DFT results

Formula; System; Functional; Remark; Result
the reaction HCN* → CH* + N* on Ir(111) precovered with 3.9 N per nm²; 1.03 nm² cell; optB88-vdW//rev-vdW-DF2; "the same calculation in rev-vdW-DF2 missed its lab check on clean surfaces' barriers; the barrier may be too high, as the path starts above the reactants' lowest state; the layer rearranges into a higher form than its reference, and a lower one may exist"; "intrinsic activation energy of the surface step, from the adsorbed reactant 1.49 eV; reverse activation energy relative to the separately adsorbed products 1.62 eV; ETS(covered) − ETS(clean), both relative to the gas phase 0.79 eV"
the reaction Ru(CO)4* → Ru(CO)3* + CO* on Ru(0001) precovered with 9.8 H per nm²; 1.02 nm² cell; RPBE//rev-vdW-DF2; "a ligand is bound by another atom than usual; it may split as it lands"; intrinsic activation energy of the surface step, from the adsorbed reactant 0.06 eV
*CHCHCHC → *CCHCHC + *H over Rh(100); -; rev-vdW-DF2; this method missed its lab check; intrinsic activation energy of the surface step, from the adsorbed reactant 0.32 eV